Compound, Symmetry, Case, Functional, Remark, Substitution energy [eV]
Al2As2InSb, No. 156, "S replacing As (SAs) (site 3 of 4), 1 in 12", HSE06, doubtful: it includes the strain energy of another functional's geometry, 0.49
stannite-type Cu2HgSiTe4, -, "Bi replacing Hg (BiHg), 1 in 5", HSE06, doubtful, 1.34